DFT results

Within r²SCAN, NaLa2NbO6 [R3] is found to have a formation energy per atom of -3.24 eV atom⁻¹. YAuNi [Imma, #74] (same cell size and shape as YPtNi) was studied in r²SCAN, where its N(E) within ~0.2 eV of EF equals 0.580 states/eV per atom, its intraband plasma frequency ωp (isotropic average) equals 3.853 eV and its directionally averaged resistivity–mean free path product equals 14.27 10⁻¹⁶ Ω m². MgMn3STe3 [Amm2, #38] was studied in r²SCAN (remark: not the ground state), where its directional harmonic mean hole mass ⟨1/mh*⟩⁻¹ equals 0.310 m₀ and its max. atomic spin moment ms equals 4.559 μ_B. C [R-3m] (+3.6% uniaxial strain along [0001], other dimensions held) was studied in vdW-DF-C09, where its ΔE vs. the undeformed cell equals 1.950 meV per atom and its uniaxial stress (tension positive) equals 1.774 GPa. In3O4I [P4/mmm, #123] was studied in OFR2, where its volume per atom equals 16.6 Å³/atom. 3R-WS2 [R3m] (+3.6% uniaxial strain along [11-20], other dimensions held) was studied in DSH, where its calculated smallest direct gap equals 2.120 eV. As measured, unstrained WS2 (3R, R3m) has a smallest direct gap of 2.06 eV (77 K, A exciton transition energy, exciton binding not added). Within PET-OMat-S (machine-learned potential), La2AuCuGe2 [P-6m2, #187] is found to have a second-order elastic constant C44 of 36.44 GPa, an isotropic Poisson ratio (VRH) of 0.287, a speed of sound (longitudinal, polycrystalline) of 3.914 km s⁻¹, a vt (polycrystal) of 2.141 km s⁻¹ and a Debye temperature from elastic constants of 249.2 K. B2 cobalt monoaluminide ([110], [001] shear strain component = +2.4%) was studied in GW (G0W0 from PBEsol), where its calculated band gap equals 0.00 eV. When unstrained CoAl (Pm-3m) is measured, the band gap is 0 eV (metallic, no gap). Within MACE-MPA-0 (machine-learned potential), CuAlGaO4 [Imma, #74] is found to have a volume per atom of 10.2 Å³/atom. TaFe4Pd [F-43m] was studied in r²SCAN (remark: without LO-TO splitting), where its ω_max(Γ) equals 430 cm^-1. SnGe3Si6 [Imm2, #44] ((100) in-plane biaxial strain of +3%) was studied in r²SCAN, where its volume per atom equals 23.2 Å³/atom. Within PET-OMat-S (machine-learned potential), Ti3RhPt2 [P4/mmm, #123] is found to have a second-order elastic constant C44 of 72.53 GPa, an isotropic Poisson ratio (VRH) of 0.346, a speed of sound (longitudinal, polycrystalline) of 4.840 km s⁻¹, a vt (polycrystal) of 2.346 km s⁻¹ and a Debye temperature from elastic constants of 315.7 K. Zn3CdIn2P2N8 [P1] was studied in r2SCAN+D4, where its average electron effective mass equals 0.24 m₀. Within SevenNet-0 (machine-learned potential), CuZnAl4 [I4_1/amd, #141] is found to have a K0 of 79 GPa. Within GGA-PBEsol, Cs2Rb2BeAsP [R3m, #160] ((0001) in-plane biaxial strain of +1.5%) (remark: doubtful) is found to have a static εr of 9.4. Within MACE-MPA-0 (machine-learned potential), In4Pd4BiSb3 [P-43m, #215] is found to have a formation energy per atom of -0.35 eV atom⁻¹. Mn2BiSe [C2/m, #12] was studied in GGA-PBEsol, where its N(E) within ~0.4 eV of EF equals 0.623 states/eV per atom, its near-EF spin polarization equals -26.20 %, its highest Γ-point phonon frequency of the simulation cell equals 195.4 cm^-1 and its max. atomic spin moment ms equals 3.833 μ_B. ZnGeS2 [R3m, #160] was studied in PBEsol on HSE06 bands + spin-orbit coupling (remark: doubtful), where its isotropically averaged hole mobility (T = 300 K) equals 23.44 cm2/V·s, its mobility of holes parallel to the basal plane at T = 300 K equals 16.40 cm2/V·s and its hole drift mobility μp (∥ c, T = 300 K) equals 37.51 cm2/V·s. Within GGA-PBEsol, Na2CdSnO4 [I-4, #82] is found to have an average electron effective mass of 0.32 m₀. Within HSE, Mo2Ge [P4/nmm, #129] is found to have a volume per atom of 15.4 Å³/atom. caesium azide [R-3m, #166] was studied in GGA-PBEsol, where its calculated band gap equals 3.95 eV. Ba2Sr2AsBiO [Imm2, #44] was studied in HSE, where its calculated band gap equals 1.28 eV. SrCaCuGa [R3m] was studied in HISS+SOC, where its N(E) within ~0.2 eV of EF equals 0.619 states/eV per atom and its mean Fermi speed equals 4.680 10⁵ m/s. Within r²SCAN, Ni6BSi2 [P-62m, #189] is found to have a calculated density of 7.739 g cm⁻³, a mean nearest-neighbour (NN) spacing of 2.213 angstrom, a unit-cell parameter a of 6.082 angstrom, a lattice parameter c of 2.807 angstrom and an average distance from the Ni site to the atoms in its nearest-neighbour shell of 2.394 angstrom. Measurements on it find a = 6.105, c = 2.895 Å (Fe2P type). CdSnS3 [R-3, #148] was studied in rVV10, where its minimum optical phonon frequency ω_min at the Γ point (imaginary modes negative) equals 34.98 cm^-1. Lu2O2Te [P-3m1, #164] ((10-10) in-plane biaxial strain of -0.5%) was studied in HSE (remark: without LO-TO splitting), where its ω_max(Γ) equals 482 cm^-1. Sc2InAlN4 [P2/m, #10] was studied in r²SCAN, where its average electron effective mass equals 0.53 m₀. SrHOI [P6_3mc, #186] (under 1.5 GPa pressure) was studied in r²SCAN, where its ΔV/V0 equals -4.016 %. Within GGA-PBEsol, InAl3Ga3P4Sb3 [Cm, #8] is found to have a volume per atom of 24.2 Å³/atom. PdIn2 [I4/mcm] (+1.6% biaxial strain in the (100) plane) was studied in GGA-PBEsol, where its N(E) within ~0.2 eV of EF equals 0.384 states/eV per atom and its average in-plane stress (tensile positive) equals 1.593 GPa. LuGe2NbO8 [I-4] was studied in GGA-PBEsol (remark: doubtful), where its average electron effective mass equals 1.83 m₀. Fe6SnGe [P4/mmm] was studied in r²SCAN, where its magnetic moment equals 1.98 μB/atom.